First-principles data

* hydroxylated α-Al2O3(0001) (5.1 terminal OH/nm², 5.1 bridging OH/nm²), surface O atom (bonded to H and Al, and to Zr of the adsorbate; 0.1 Å below the adsorbate-free surface's top heavy atom) beside the adsorbed product of the step O-H* + ZrCp(NMe2)3 → O-Zr(C5H5)(NMe2)2* + HNMe2, at a coverage of 0.73/nm²: r²SCAN+rVV10 (remark: the product may have lower forms) bond length O-H 0.97 Å, bond length O-Al 1.83 Å, bond length O-Zr (to the adsorbate) 2.15 Å
* wurtzite ZnO(10-10) hydroxylated to 3.0 terminal and 3.0 bridging OH plus 3.0 adsorbed H2O per nm², surface O atom (bonded to H and 3 Zn; donating an H bond to O; 1.7 Å below the adsorbate-free surface's top heavy atom) beside reacted HCOOH (split into CHO2 (on Zn) and H (on O)), at a coverage of 0.75/nm²: r²SCAN+rVV10 (remark: other products may be lower) bond length O-H 1.00 Å, shortest bond length O-Zn 1.97 Å, longest bond length O-Zn 2.05 Å, hydrogen-bond length from H to its acceptor (donated to O) 1.62 Å
* AlN (10-10) face with all top aluminum sites singly occupied by OH and all top nitrogen sites singly occupied by hydrogen, surface O atom (bonded to H and Al, and to In of the adsorbate; accepting an H bond from N, donating an H bond to O; level with the adsorbate-free surface's top heavy atom) beside intact adsorbed InMe3, at a coverage of 1.08/nm²: r²SCAN+rVV10 (remark: the surface is metastable, as it has a lower form) bond length O-H 0.98 Å, bond length O-Al 1.76 Å, bond length O-In (to the adsorbate) 2.33 Å, hydrogen-bond length from H to its acceptor (accepted from N) 2.29 Å, hydrogen-bond length from H to its acceptor (donated to O) 1.80 Å
* α-cristobalite SiO2(101) with 4.9 single silanols per nm², surface O atom (bonded to H and Si, and to Ni of the adsorbate; 0.4 Å below the adsorbate-free surface's top heavy atom) beside the adsorbed product of the step O-H* + Ni(iPr-amd)2 → O-Ni(iPr-amd)* + HiPr-amd (iPr-amd = N,N'-diisopropylacetamidinato), coverage 0.61 per nm²: r²SCAN+rVV10 (remark: the product may have lower forms) bond length O-H 0.97 Å, bond length O-Si 1.66 Å, bond length O-Ni (to the adsorbate) 2.11 Å
* amorphous Ta2O5 with a surface OH density of 4.7 nm⁻², surface O atom (bonded to H and Ta, and to Al of the adsorbate; 2.2 Å below the adsorbate-free surface's top heavy atom) beside the adsorbed product of the step O-H* + AlEt3 → O-AlEt2* + C2H6, at a coverage of 0.79/nm²: r²SCAN+rVV10 (remark: one small patch, and a learned potential made the glass; the surface is metastable, as it has a lower form; the product may have lower forms) bond length O-H 0.97 Å, bond length O-Ta 2.13 Å, bond length O-Al (to the adsorbate) 1.88 Å